Calculated properties

| compound | symmetry | system | method | step relaxation energy per period (unrelaxed minus relaxed) [meV] | number of missing neighbors within 3.15 Å per step period, in excess of those of the terraces | step-edge repeat length [angstrom] | ledge height [angstrom] |
|---|---|---|---|---|---|---|---|
| hexagonal Ru | P6$_3$/mmc, #194 | [1$\bar{2}$10] step (for a miscut toward (10$\bar{1}$0)) on the (10$\bar{1}$1) surface, vicinal surface: (30$\bar{3}$2), unreconstructed, step height: one layer, terrace width: 13.4 Å, terrace termination: short d$_{12}$, edge termination: 2nd lowest PBEsol energy, min. CN: 6 (Ru) | GGA-PBEsol | 81 | 2.62 | 2.69 | 2.04 |